We ran RPBE on rescaled PBEsol geometries on a self-supporting film (orientation (0001), thickness 1.19 nm) of Co (P63/mmc) (6 atomic layers, with 9.6 Cl atoms/nm² adsorbed in an ordered layer on the top face, 300 K, current along [11-20]) (remark: not checked against measurements; the adsorbed atoms are so close that they probably repel and overlap) and found that its G_ball/W is 13.7 G₀/nm, its G_ballistic/A is 0.873 ×10¹⁵ S/m², its ballistic conductance per unit area relative to bulk is 0.819, its conductivity relative to bulk at the same constant relaxation time is 0.732 and its ratio of majority-spin to total ballistic conductance is 44 %.
When a self-supporting film (orientation (0001), thickness 1.25 nm) of Pd2Si (P-62m) (7 atomic layers, both faces Pd/Si-terminated and cut 1.75 Å above the next Pd/Si layer, 300 K, current along [11-20]) is calculated with PBEsol on rescaled r2SCAN geometries (remark: not checked against measurements), the G_ball/W is 4.06 G₀/nm, the G_ballistic/A is 0.254 ×10¹⁵ S/m², the ballistic conductance per unit area relative to bulk is 0.721 and the conductivity relative to bulk at the same constant relaxation time is 0.862.
We ran r²SCAN on a self-supporting film (orientation (110), thickness 4.03 nm) of AlOs (Pm-3m) (19 atomic layers, 300 K, current along [001]) (remark: not checked against measurements) and found that its G_ball/W is 59.8 G₀/nm, its G_ballistic/A is 1.15 ×10¹⁵ S/m², its ballistic conductance per unit area relative to bulk is 0.914 and its conductivity relative to bulk at the same constant relaxation time is 0.770.
When a self-supporting film (orientation (111), thickness 3.08 nm) of Rh (Fm-3m) (14 atomic layers, with 8 O atoms/nm² adsorbed in an ordered layer on the top face, 300 K, current along [1-21]) is calculated with RPBE on rescaled r2SCAN geometries (remark: not checked against measurements), the ballistic conductance per unit width for a Fermi level shift of -0.2 eV is 63.9 G₀/nm, the ballistic conductance per unit width for a Fermi level shift of -0.1 eV is 64.1 G₀/nm, the ballistic conductance per unit width for a Fermi level shift of +0.1 eV is 61.0 G₀/nm and the ballistic conductance per unit width for a Fermi level shift of +0.2 eV is 61.8 G₀/nm.
We ran r²SCAN on a self-supporting film (orientation (100), thickness 0.84 nm) of AlSc (Pm-3m) (5 atomic layers, both faces Al-terminated, 300 K, current along [011]) (remark: not checked against measurements) and found that its G_ball/W is 5.46 G₀/nm, its G_ballistic/A is 0.501 ×10¹⁵ S/m², its ballistic conductance per unit area relative to bulk is 1.30 and its conductivity relative to bulk at the same constant relaxation time is 1.28.
When a self-supporting film (orientation (010), thickness 0.64 nm) of AlCu3 (Pmmn) (with the a axis shorter than b, 5 atomic layers, both faces Al/Cu-terminated, 300 K, current along [001]) is calculated with PBEsol on rescaled r2SCAN geometries (remark: not checked against measurements), the G_ball/W is 8.03 G₀/nm, the G_ballistic/A is 0.970 ×10¹⁵ S/m², the ballistic conductance per unit area relative to bulk is 1.01 and the conductivity relative to bulk at the same constant relaxation time is 0.919.
We ran RPBE on rescaled r2SCAN geometries on a free-standing 0.71 nm thick (111) film of Au (Fm-3m) (3 atomic layers, with 6.8 Cl atoms/nm² adsorbed in an ordered layer on the top face, 300 K, current along [1-21]) (remark: not checked against measurements; the adsorbed atoms are so close that they probably repel and overlap) and found that its G_ball/W is 7.11 G₀/nm, its G_ballistic/A is 0.757 ×10¹⁵ S/m², its ballistic conductance per unit area relative to bulk is 0.906, its conductivity relative to bulk at the same constant relaxation time is 0.678 and its G_bal/G_bal,clean along the same crystal direction is 0.873.
When a self-supporting film (orientation (001), thickness 1.19 nm) of Mo2N (I41/amd) (18 atomic layers, 300 K, current along the less conductive in-plane <100> axis) is calculated with RPBE on rescaled r2SCAN geometries (remark: not checked against measurements), the ballistic conductance per unit width for a Fermi level shift of -0.2 eV is 8.61 G₀/nm, the ballistic conductance per unit width for a Fermi level shift of -0.1 eV is 8.05 G₀/nm, the ballistic conductance per unit width for a Fermi level shift of +0.1 eV is 5.75 G₀/nm and the ballistic conductance per unit width for a Fermi level shift of +0.2 eV is 6.84 G₀/nm.